Computed values

r2SCAN+rVV10 predicts that C11H18N2Sn (P-1) has a field gradient Vzz (Sn) of 20.8 ×10²¹ V/m² and a field gradient's asymmetry (Sn) of 0.71.

r2SCAN+rVV10 gives HfTeSe (P21/m) a field gradient Vzz (Se) of 1.05 ×10²¹ V/m² and a field gradient's asymmetry (Se) of 0.23.

r2SCAN gives YCoC (P4_2/mmc) a field gradient Vzz (Y) of -4.45 ×10²¹ V/m², a field gradient's asymmetry (Y) of 0.07, a field gradient Vzz (Co) of -11.8 ×10²¹ V/m², a field gradient's asymmetry (Co) of 0.08, a quadrupole coupling size (Co) of 120 MHz and a highest NQR line (Co) of 25.7 MHz.

r2SCAN gives LaScRhSi2 (I-4m2) a field gradient Vzz (La) of 0.20 ×10²¹ V/m², a field gradient's asymmetry (La) of 0.00, a quadrupole coupling size (La) of 1.01 MHz, a highest NQR line (La) of 0.217 MHz, a field gradient Vzz (Sc) of 1.32 ×10²¹ V/m² and a field gradient's asymmetry (Sc) of 0.00.

r2SCAN gives Y2HfNi9 (R-3m) a field gradient Vzz (Y) of -1.43 ×10²¹ V/m², a field gradient's asymmetry (Y) of 0.00, a field gradient Vzz (Hf) of 20.0 ×10²¹ V/m², a field gradient's asymmetry (Hf) of 0.00, a quadrupole coupling size (Hf) of 1633 MHz and a highest NQR line (Hf) of 350 MHz.

r2SCAN predicts that MnZn2H5 (Imm2) has a field gradient Vzz (Mn) of 2.67 ×10²¹ V/m², a field gradient's asymmetry (Mn) of 0.55, a quadrupole coupling size (Mn) of 21.3 MHz, a highest NQR line (Mn) of 6.08 MHz, a field gradient Vzz (Zn) of -9.52 ×10²¹ V/m² and a field gradient's asymmetry (Zn) of 0.77.

r2SCAN+rVV10 predicts that ScTe2 (Immm) has a field gradient Vzz (Sc) of 1.45 ×10²¹ V/m², a field gradient's asymmetry (Sc) of 0.57, a quadrupole coupling size (Sc) of 7.70 MHz and a highest NQR line (Sc) of 1.59 MHz.

r2SCAN gives SrMgGaSn2 (I-4m2) a field gradient Vzz (Sn) of -18.4 ×10²¹ V/m² and a field gradient's asymmetry (Sn) of 0.40.

r2SCAN gives Sc8SiSe4S3 (R-3m) a field gradient Vzz (Si) of 0.06 ×10²¹ V/m², a field gradient's asymmetry (Si) of 0.00, a field gradient Vzz (S) of 0.65 ×10²¹ V/m², a field gradient's asymmetry (S) of 0.35, a quadrupole coupling size (S) of 1.09 MHz and a highest NQR line (S) of 0.555 MHz.

r2SCAN predicts that LaRuGeF (P4/nmm) has a field gradient Vzz (La) of -2.33 ×10²¹ V/m², a field gradient's asymmetry (La) of 0.00, a quadrupole coupling size (La) of 11.6 MHz, a highest NQR line (La) of 2.49 MHz, a field gradient Vzz (Ru) of 7.99 ×10²¹ V/m² and a field gradient's asymmetry (Ru) of 0.00.

r2SCAN predicts that BiIr4S8 (C2/m) has a field gradient Vzz (Bi) of -90.8 ×10²¹ V/m², a field gradient's asymmetry (Bi) of 0.18, a quadrupole coupling size (Bi) of 927 MHz and a highest NQR line (Bi) of 154 MHz.

r2SCAN predicts that Pr2Cr3Co14 (R-3m) has a field gradient Vzz (Cr) of 4.14 ×10²¹ V/m², a field gradient's asymmetry (Cr) of 0.94, a quadrupole coupling size (Cr) of 15.0 MHz and a highest NQR line (Cr) of 8.54 MHz.

r2SCAN+rVV10 gives C14H12CoF2O6 (P2_1/c) a field gradient Vzz (Co) of 10.5 ×10²¹ V/m², a field gradient's asymmetry (Co) of 0.72, a quadrupole coupling size (Co) of 107 MHz, a highest NQR line (Co) of 21.6 MHz, a field gradient Vzz (F) of 27.0 ×10²¹ V/m² and a field gradient's asymmetry (F) of 0.20.

r2SCAN predicts that LaAgAl (P-62m) has a field gradient Vzz (La) of 7.28 ×10²¹ V/m², a field gradient's asymmetry (La) of 0.54, a quadrupole coupling size (La) of 36.2 MHz, a highest NQR line (La) of 7.53 MHz, a field gradient Vzz (Al) of 0.77 ×10²¹ V/m² and a field gradient's asymmetry (Al) of 0.27.

r2SCAN predicts that YPt6In (P4/mmm) has a field gradient Vzz (Y) of -0.03 ×10²¹ V/m², a field gradient Vzz (In) of -0.72 ×10²¹ V/m², a field gradient's asymmetry (In) of 0.00, a quadrupole coupling size (In) of 13.5 MHz and a highest NQR line (In) of 2.24 MHz.

r2SCAN gives Cu4CrSe4 (I-42m) a field gradient Vzz (Cr) of -0.05 ×10²¹ V/m², a field gradient's asymmetry (Cr) of 0.00, a quadrupole coupling size (Cr) of 0.172 MHz, a highest NQR line (Cr) of 0.086 MHz, a field gradient Vzz (Se) of 4.53 ×10²¹ V/m² and a field gradient's asymmetry (Se) of 0.17.

r2SCAN predicts that Hf2Zr3Rh2 (C2/m) has a field gradient Vzz (Hf) of -6.54 ×10²¹ V/m², a field gradient's asymmetry (Hf) of 0.80, a quadrupole coupling size (Hf) of 533 MHz, a highest NQR line (Hf) of 106 MHz, a field gradient Vzz (Rh) of 10.2 ×10²¹ V/m² and a field gradient's asymmetry (Rh) of 0.33.

r2SCAN gives PbCrSeO6 (C2) a field gradient Vzz (Se) of 5.90 ×10²¹ V/m² and a field gradient's asymmetry (Se) of 0.15.

r2SCAN+U+rVV10 predicts that SrAg2MnBr8 (P2/m) has a field gradient Vzz (Mn) of 1.00 ×10²¹ V/m², a field gradient's asymmetry (Mn) of 1, a quadrupole coupling size (Mn) of 7.98 MHz and a highest NQR line (Mn) of 2.11 MHz.

r2SCAN+rVV10 predicts that AgSeO3 (P2_1/m) has a field gradient Vzz (Ag) of -3.77 ×10²¹ V/m², a field gradient's asymmetry (Ag) of 0.38, a field gradient Vzz (Se) of -20.1 ×10²¹ V/m² and a field gradient's asymmetry (Se) of 0.04.

r2SCAN+rVV10 predicts that C18H17NO4 (P2_1) has a field gradient Vzz (N) of -8.13 ×10²¹ V/m², a field gradient's asymmetry (N) of 0.08, a quadrupole coupling size (N) of 4.02 MHz and a highest NQR line (N) of 3.09 MHz.

r2SCAN predicts that Sc3RhZn3Ge2 (P-62m) has a field gradient Vzz (Sc) of 1.17 ×10²¹ V/m², a field gradient's asymmetry (Sc) of 0.09, a quadrupole coupling size (Sc) of 6.22 MHz, a highest NQR line (Sc) of 1.33 MHz, a field gradient Vzz (Rh) of 1.41 ×10²¹ V/m² and a field gradient's asymmetry (Rh) of 0.00.

r2SCAN gives ScRuIn (Cmcm) a field gradient Vzz (Sc) of 1.60 ×10²¹ V/m², a field gradient's asymmetry (Sc) of 0.32, a quadrupole coupling size (Sc) of 8.53 MHz, a highest NQR line (Sc) of 1.81 MHz, a field gradient Vzz (Ru) of 2.39 ×10²¹ V/m² and a field gradient's asymmetry (Ru) of 0.22.

r2SCAN gives MgGaF6 (Fm-3m) a field gradient Vzz (Mg) of 0.00 ×10²¹ V/m², a field gradient Vzz (Ga) of 0.00 ×10²¹ V/m², a field gradient Vzz (F) of 6.89 ×10²¹ V/m² and a field gradient's asymmetry (F) of 0.00.

r2SCAN gives PdCu3Au3 (R-3) a field gradient Vzz (Pd) of 0.81 ×10²¹ V/m², a field gradient's asymmetry (Pd) of 0.00, a quadrupole coupling size (Pd) of 13.0 MHz, a highest NQR line (Pd) of 3.89 MHz, a field gradient Vzz (Cu) of 1.46 ×10²¹ V/m² and a field gradient's asymmetry (Cu) of 0.68.

r2SCAN gives La2YSi2 (P4/mbm) a field gradient Vzz (La) of 11.2 ×10²¹ V/m², a field gradient's asymmetry (La) of 0.10, a quadrupole coupling size (La) of 55.9 MHz, a highest NQR line (La) of 12.0 MHz, a field gradient Vzz (Y) of 6.48 ×10²¹ V/m² and a field gradient's asymmetry (Y) of 0.00.

r2SCAN predicts that Mg3RhPd2 (P4/mmm) has a field gradient Vzz (Rh) of 2.37 ×10²¹ V/m², a field gradient's asymmetry (Rh) of 0.00, a field gradient Vzz (Pd) of -2.73 ×10²¹ V/m², a field gradient's asymmetry (Pd) of 0.00, a quadrupole coupling size (Pd) of 43.5 MHz and a highest NQR line (Pd) of 13.1 MHz.

r2SCAN+rVV10 predicts that KTl2TaS4 (Pmn21) has a field gradient Vzz (Ta) of 13.9 ×10²¹ V/m², a field gradient's asymmetry (Ta) of 0.19, a quadrupole coupling size (Ta) of 1066 MHz and a highest NQR line (Ta) of 228 MHz.

r2SCAN+rVV10 gives AuBi2As (R-3m) a field gradient Vzz (Bi) of -2.81 ×10²¹ V/m², a field gradient's asymmetry (Bi) of 0.00, a quadrupole coupling size (Bi) of 28.7 MHz, a highest NQR line (Bi) of 4.78 MHz, a field gradient Vzz (As) of 0.55 ×10²¹ V/m² and a field gradient's asymmetry (As) of 0.00.

r2SCAN gives NbWMn4 (F-43m) a field gradient Vzz (Mn) of 1.20 ×10²¹ V/m², a field gradient's asymmetry (Mn) of 0.38, a quadrupole coupling size (Mn) of 9.56 MHz and a highest NQR line (Mn) of 2.79 MHz.

r2SCAN gives CaYCo4Ge4 (P4/mmm) a field gradient Vzz (Co) of -3.05 ×10²¹ V/m², a field gradient's asymmetry (Co) of 0.06, a quadrupole coupling size (Co) of 31.0 MHz and a highest NQR line (Co) of 6.64 MHz.

r2SCAN predicts that AcSF (P4/nmm) has a field gradient Vzz (Ac) of 3.63 ×10²¹ V/m², a field gradient's asymmetry (Ac) of 0.00, a field gradient Vzz (S) of -2.01 ×10²¹ V/m², a field gradient's asymmetry (S) of 0.00, a quadrupole coupling size (S) of 3.38 MHz and a highest NQR line (S) of 1.69 MHz.